Formula, Symmetry, Case, experiment, Theory, Remark, Result
YTaIr2Sb2, Pmn21, -, -, PET-OMAD-S+D3(BJ) (machine-learned potential), -, formation energy from the elements -0.71 eV/atom
Fe, No. 225, -, "Fe (phase not stated): saturation moment per atom 2.2 μB (300 K, bulk value)", r2SCAN meta-GGA, doubtful, net spin moment 2.81 μ_B/atom
C3Si7, No. 119, "neutral Si vacancy (site 2 of 4), supercell size: 50 atoms, chemical potential limit: C-rich", -, r2SCAN meta-GGA, -, ΔEf -2.96 eV
CaMg2MnSe4, No. 69, -, -, MS0, -, highest spin moment of any atom 4.423 μB